Simulation summary

We ran HSE06 on tetragonal Sr<sub>2</sub>MgCu (#99) and found that its density of states within about 0.2 eV of the Fermi level is 0.340 states/eV per atom, its mean Fermi velocity is 5.759 10⁵ m/s, its shear modulus (Hill average) is 12.91 GPa, its Young's modulus (Hill average) is 32.39 GPa, its elastic constant C11 is 40.50 GPa and its elastic constant C12 is 9.67 GPa.